DFT results

Compound, Space group, Case, Method, Mean transverse strain [%]
HfIr5Al4, "P4/mmm, No. 123", uniaxial [001] strain of +0.75%, DFT-r2SCAN, -0.226
silicon monotelluride, "Cmc21, No. 36", uniaxial [001] strain of +1.5%, r²SCAN+rVV10, -0.171
RbVBr3, "P63/mmc, No. 194", uniaxial [1-100] strain of +1.5%, DFT-r2SCAN, -0.287
Mg3ZnV2O8, "R-3m, No. 166", uniaxial [0001] strain of +2.4%, DFT-r2SCAN, -0.629
V7Ru, "I4/mmm, No. 139", uniaxial [001] strain of -3%, DFT-r2SCAN, 1.011
In3GaBSb5, "R3m, No. 160", uniaxial [0001] strain of -1%, DFT-r2SCAN, 0.253
tetragonal TiRh, -, uniaxial [001] strain of -3%, DFT-r2SCAN, 1.346
Nb3W4Mo, "P4/mmm, No. 123", uniaxial [110] strain of -3%, DFT-r2SCAN, 1.103
WMo2Se4Te2, "P3m1, No. 156", uniaxial [11-20] strain of +3.6%, HSE06+D3, -0.571
FeNi9Cu2, P4/mmm, -1.2% uniaxial strain along [001], DFT-r2SCAN, 0.481
URhAl, "P-62m, No. 189", uniaxial [0001] strain of +1.5%, DFT-PBEsol, -0.658
AgZnTe2, I-42d, -1.5% uniaxial strain along [110], DFT-r2SCAN, 0.671